[DFT-r2SCAN] Mg5Pb [R32], at the lattice parameters of Mg5Au: calculated band gap = 0.00 eV